According to HSE06@PBE, Sn2GeSe6 (space group #162) has a computed band gap of 0.74 eV. According to DFT (PBEsol), the (110) surface of FeNi3B2 (space group #42) (film 7.2 angstroms in thickness) (remark: not the ground state) has a work function of 4.75 eV.